binary-encounter-Bethe (BEB) theory on Hartree-Fock orbitals with an ωB97M-V threshold run on gaseous LiCp, name: (cyclopentadienyl)lithium (remark: not checked against measurements) finished: electron-impact total ionization cross section (TICS) at 70 eV = 13.2 Å², electron-impact total ionization cross section (TICS) at 100 eV = 12.6 Å², electron-impact total ionization cross section (TICS) at 200 eV = 9.76 Å², electron-impact total ionization cross section (TICS) at 500 eV = 5.64 Å², electron-impact total ionization cross section (TICS) at 1000 eV = 3.40 Å²
r2SCAN molecular dynamics run on HCl-modified H:Si0.5Ge0.5(100)-(2×1) (0.8 added HCl/nm², originally one H per dimer atom), recoil ejection of GeH2 from the surface, kick along the outward normal to the group GeH2 as a whole, which has 1 Ge-Si and 1 Ge-Ge bonds to the surface and whose Ge lies 1.76 Å below the highest atom, 1.22 nm² cell at 0 K, one trajectory after a recoil of 5.417 eV finished: max. GeH2 restoring force = 3.22 eV/Å, GeH2 displacement along the outward normal at peak force = 1.06 Å, emission angle θ with respect to the surface normal as the GeH2 comes clear = 7 deg, in-plane centre-of-mass kinetic energy of the GeH2 group as it comes free = 0.00 eV, kinetic energy of GeH2 in its center-of-mass frame as it clears the surface = 0.02 eV, slab KE as the GeH2 fragment clears the surface = 0.73 eV
optB88-vdW//rev-vdW-DF2 run on CH3C(CH)CH2* → CH2C(CH)CH2* + H* on Al/Rh-terminated RhAl(110) (remark: not checked against measurements) finished: surface reaction energy ΔE, each adsorbate in its own cell = 0.41 eV
HSE06 on r2SCAN geometries run on amorphous InGaZnO4 (cooled at 270 K/ps), Zn atom (neighbours O at 1.87, 1.87, 2.07 and 2.08 Å; H at 1.85 Å; nearest metal Zn at 2.81 Å; 1.85 Å from the defect) at interstitial H (charge 0; as H on metal; nearest metals Zn at 1.7 Å, Zn at 1.9 Å, In at 2.7 Å, Ga at 2.9 Å and Ga at 3.1 Å) (remark: a learned potential made the glass; the structure isn't a minimum in HSE06; this form is never the stable one in HSE06) finished: s-channel spin population in the atom's projector augmented-wave sphere = -0.014 electrons, p spin population ρ_p inside the atom's PAW sphere = -0.008 electrons, on-site d spin population (PAW sphere) = 0.087 electrons
ωB97M-V without VV10//ωB97X-D3(BJ) run on gaseous BH3(NMe3), name: trihydrido(trimethylamine)boron finished: μ = 4.97 D
r2SCAN+rVV10 + harmonic transition-state theory on rescaled r2SCAN geometries and vibrations run on AlCV2 (space group P63/mmc), interstitial H (H_{i}) diffusion, tunnelling ignored, direction of most rapid transport, along the (001) planes (remark: not checked against measurements) finished: log10 of the diffusion coefficient in m²/s at 100 °C = -12.8, log10 of the diffusion coefficient in m²/s at 400 °C = -9.9, log10 of the diffusion coefficient in m²/s at 800 °C = -8.6, apparent activation energy of the diffusion coefficient at 400 °C = 0.48 eV, log₁₀ of the diffusivity prefactor in m²/s at 400 °C = -6.3
rev-vdW-DF2 run on Si(100)-(2×1), with one OH and one H on each dimer, and every OH on the same side of the row, band of the twist of CH2 bonded to C and N (the higher in wavenumber of 2 such; 2 modes per cell) at the reacting site after the step O-H* + Hf(NEtMe)4 → O-Hf(NEtMe)3* + HNEtMe, 1.2 nm² cell (remark: not checked against measurements; the product may have lower forms) finished: IR band intensity per simulation cell (electric field along the surface normal) = 7.0 km/mol
LAK on r2SCAN geometries run on a-In–Ga–Zn–O with cation ratio In:Ga:Zn = 2:1:3, In atom (neighbours O at 2.08, 2.09, 2.15, 2.20 and 2.32 Å; nearest metal Zn at 2.99 Å; 4.6 Å from the defect) at an O vacancy (charge +1; the missing O was bonded to 2 In and 2 Zn; nearest metals In at 1.8 Å, Zn at 1.8 Å, Zn at 2.4 Å, In at 2.4 Å and Zn at 3.7 Å) (remark: a learned potential made the glass; it may ionize in a larger cell; this form is never the stable one in HSE06) finished: s-channel spin population in the atom's projector augmented-wave sphere = 0.005 electrons, p spin population ρ_p inside the atom's PAW sphere = 0.002 electrons, on-site d spin population (PAW sphere) = 0.001 electrons